Task: estimate the ωB97M-V//ωB97X-D3(BJ) result for the reactant complex of the gas-phase reaction Hf(CH3O)(MeCp)2(CH3) + Si(OH)(NH2)3 → Hf(OSi(NH2)3)(MeCp)2(CH3) + CH3OH (singlet; second reactant: a molecular model of a silanol on nitride; surface modeled: silicon nitride) (remark: not checked against measurements).
Answer: enthalpy at 298 K relative to the separated reactants -40.4 kJ/mol

Task: estimate the DFT (r2SCAN) result for an O atom (bonded to 1 In, 1 Ga and 1 Zn; 2.64 Å from the defect) at an O vacancy (charge 0; the missing O was bonded to 2 In, 1 Ga and 1 Zn; nearest metals Ga at 2.0 Å, Zn at 2.5 Å, In at 2.6 Å, In at 2.9 Å and Zn at 3.3 Å) in low-density a-InGaZnO4 (ρ = 4.75 g/cm³) (remark: such values missed their lab check; a learned potential made the glass).
Answer: quadrupole coupling C_Q of ¹⁷O 5.21 MHz and field-gradient asymmetry η 0.55

Task: estimate the HSE06+rVV10 on r²SCAN+rVV10 geometries result for one W atom on a free-standing 1H-MoTe2 sheet with an isolated Mo vacancy (remark: not checked against measurements; a trap on the path costs more to leave; leaving the opening costs more).
Answer: barrier to pass through the sheet from where it lands 0.01 eV

Task: estimate the BEEF-vdW on rev-vdW-DF2 geometries result for an ordered monolayer of the carboxylic acid C13H10O2 (R-COOH → RCOO* + H*, R = biphenyl-4-yl, H* on a surface anion) on bare monoclinic WO3(001) (1.84 molecules per nm², 1 per cell) (remark: this kind of calculation missed its lab check; such changes were mostly too negative; protons moved, so the layer isn't quite the equation's product).
Answer: change in work function on coating (the step in the vacuum level, with no band bending) -1.54 eV

Task: estimate the DFT (PBEsol) result for strontium iridium germanide (SrIrGe3) (I4mm) (r²SCAN geometry).
Answer: ballistic conductance per area (across the (001) plane) 0.441 ×10¹⁵ S/m², ballistic conductance per area (across the (100) plane) 0.327 ×10¹⁵ S/m², ballistic conductance per area (across the (110) plane) 0.322 ×10¹⁵ S/m², ballistic conductance per area (across the (101) plane) 0.365 ×10¹⁵ S/m² and ballistic conductance per area (across the (111) plane) 0.341 ×10¹⁵ S/m²

Task: estimate the optB88-vdW//rev-vdW-DF2 result for Al(CH3CH(CH2)CH3)2(acac) adsorbed on Al/Ni-terminated NiAl(110) (acac: acetylacetonate) (remark: the same calculation in rev-vdW-DF2 missed its lab check).
Answer: adsorption energy (negative if bound) -1.32 eV and formation energy (against Al(s), CH4(g), H2O(g) and H2(g)) 6.81 eV

Q: What does r²SCAN with half a core hole give for an O atom (neighbours Zn at 1.89 Å (which has 4 O), Zn at 2.00 Å (4 O), In at 2.06 Å (6 O), Zn at 2.22 Å (5 O)) in amorphous In-Ga-Zn-O (In:Ga:Zn = 2:1:2) (sample from quench run 4, no defects, structurally rearranged to lower energy, line broadening of 1 eV, absolute energy scale set by the measured peak of ZnO) (remark: such values missed their lab check; a learned potential made the glass)?
A: The onset of the O K-edge absorption (where the cross-section reaches 0.25 Mb) is 531.81 eV, the centroid of the O K-edge absorption (over 528 to 548 eV) is 538.68 eV, the peak energy of the O K-edge absorption (1st of 2 peaks) is 535.3 eV and the peak energy of the O K-edge absorption (2nd of 2 peaks) is 540.0 eV.

Q: What does PBEsol on r²SCAN+rVV10 geometries give for the 180° domain wall parallel to (11-20) in Zn0.750Mg0.250O (wurtzite, P6_3mc) (armchair inversion domain wall, one random 240-site supercell) (remark: not checked against measurements)?
A: The wall energy is 179 mJ/m² and the mean barrier for the wall to move one step, held flat is 114 mJ/m².

Q: What does DFT (r2SCAN) give for an interfacial Si dangling bond with two Si and one O neighbours at SiO2 on Si0.75Ge0.25(001) coherently strained to Si (0.7 Å into the Si0.75Ge0.25 from interface 2, total charge -1, reaction: Si-H + H in a bond of the channel → bare Si + H2) (remark: one path at one site in one model; the bonds that change differ from those named; the products have a lower arrangement; only H's modes are counted; the same calculation in HSE06 missed its lab check)?
A: The zero-point correction to the forward barrier (with hydrogen) is -0.119 eV, the zero-point correction to the forward barrier (with deuterium) is -0.084 eV, the zero-point correction to the reverse barrier (with hydrogen) is -0.101 eV, the zero-point correction to the reverse barrier (with deuterium) is -0.071 eV, the zero-point correction to the reaction energy (with hydrogen) is -0.018 eV and the zero-point correction to the reaction energy (with deuterium) is -0.013 eV.

Task: estimate the ωB97M-V with measured sublimation enthalpies result for the reaction Mo(N(CH3)2)4(g) + 2 BH3(g) → Mo(s) + 2 BH2N(CH3)2(g) + 2 CH2NH(g) + 2 CH4(g) (remark: this method missed its lab check).
Answer: reaction enthalpy at 298 K -4.95 eV

Task: estimate the r²SCAN + Boltzmann transport with electron-phonon scattering result for rock salt TiN (Fm-3m) (remark: this method missed its lab check).
Answer: phonon-limited resistivity at 295 K 16.4 μΩ cm and electron mean free path at 295 K, as ρλ over the phonon-limited resistivity 3.67 nm

Task: estimate the HSE06 ΔSCF result for a Ga atom (bonded to 1 H at 1.59 Å and 3 As at 2.43 to 2.50 Å; 1.2 Å into the In0.5Ga0.5As from the interface) in a stack of Al2O3-covered In0.5Ga0.5As(110) (remark: atoms' shifts narrowly missed their lab check; one small model of the interface; the alloy is an ordered stand-in).
Answer: core-level Ga 2p binding-energy shift (relative to the mean line inside the In0.5Ga0.5As) -0.49 eV